Simulation summary

With DD-PBE0 on HSE06 geometries, we obtain for the germanium–tellurium complex (Ge_{Si}–Te_{Si}) in c-silicon (charge +1, spin 1/2, about C3v symmetry, nucleus: Si with 4 Si at 2.35 to 2.36 Å, 5.73 Å from the atom with the most spin, mean of 3 alike) (remark: probably depends on the cell's size; sensitive to the k-mesh; the isotropic part lacks core polarization) a ²⁹Si isotropic hyperfine coupling constant of -17.6 MHz and an anisotropic part b of the silicon-29 hyperfine interaction (where A∥ = a + 2b) of -0.28 MHz.
Calculations on an iron-on-hafnium substitution in hafnium silicate in I41/amd, No. 141 (charge -2, spin 2, about D2d symmetry, nucleus: Si with 4 O at 1.60 to 1.64 Å, 3.6 Å from the atom with the most spin, mean of 4 alike) with r2SCAN on HSE06 geometries (remark: the isotropic part lacks core polarization) yield a ²⁹Si isotropic hyperfine coupling constant of -2.86 MHz and an anisotropic part b of the silicon-29 hyperfine interaction (where A∥ = a + 2b) of -0.46 MHz.